Computed values

Mg<sub>4</sub>Ag<sub>2</sub>Cu in R-3m, neutral point defect V<sub>Ag</sub>, 28-atom cell, from the pure elements / PBEsol / formation energy 0.82 eV
CuCd<sub>2</sub>GaTe<sub>4</sub> in I-42m, neutral point defect Ga<sub>Cu</sub>, 32-atom cell, from the pure elements / r2SCAN (remark: doubtful) / formation energy 1.30 eV
Y<sub>6</sub>P<sub>5</sub>As in C2/m, neutral point defect V<sub>P</sub> (site 1 of 3), 36-atom cell, from the pure elements / HSE06 (remark: doubtful: it includes the strain energy of another functional's geometry) / formation energy 3.41 eV
WMo2VTe8 in P-6m2, neutral H interstitial, 36-atom cell, from the pure elements / rVV10 / formation energy -0.21 eV
Fe<sub>2</sub>Co<sub>2</sub>Pt in R3m, neutral point defect Fe<sub>Pt</sub>, 35-atom cell, from the pure elements / PBEsol / formation energy -0.18 eV
Rh<sub>3</sub>InPbS<sub>2</sub> in R-3m, neutral point defect V<sub>Pb</sub>, 28-atom cell, from the pure elements / PBEsol / formation energy 2.70 eV
Fe<sub>4</sub>PdNi<sub>7</sub> in P-1, neutral point defect V<sub>Ni</sub> (site 1 of 4), 24-atom cell, from the pure elements / HSE06 (remark: doubtful: it includes the strain energy of another functional's geometry) / formation energy 1.62 eV
CoPd<sub>6</sub>Zn in P4/mmm, neutral point defect Co<sub>Zn</sub>, 32-atom cell, from the pure elements / r2SCAN (remark: doubtful: the run may have ended in a false, metastable or unconverged electronic or spin state) / formation energy 1.44 eV
VNi14Si in P4/mmm, neutral Ni vacancy (site 2 of 5), 32-atom cell, from the pure elements / PBEsol / formation energy 1.39 eV
VPdNi6 in P4/mmm, neutral Ni-on-Pd antisite, 32-atom cell, from the pure elements / optPBE-vdW (remark: doubtful: it includes the strain energy of another functional's geometry) / formation energy -0.25 eV
Ti<sub>2</sub>Te in I4/mmm, neutral point defect V<sub>Ti</sub>, 27-atom cell, Ti-rich / r2SCAN / formation energy 0.96 eV
Nb<sub>3</sub>Rh<sub>7</sub> in P-1, neutral point defect N<sub>i</sub>, 30-atom cell, Nb-rich / PBEsol / formation energy -0.35 eV